DFT results

With r2SCAN on r2SCAN+rVV10 geometries, we obtain for a surface W atom (bonded to 10 W, and to F of the adsorbate; 0.1 Å above the adsorbate-free surface's top heavy atom; one of 3 alike) beside intact adsorbed WF6 on bare W(110) (coverage 0.88 per nm²) (remark: at best metastable, as a reacted form is lower) a Bader charge of W (ground state) of 0.29 e, a Bader charge of W (with the core hole, counting its charge) of -0.28 e and a range of the initial-state W 4f7/2 shifts over the like atoms (highest less lowest) of 0.11 eV.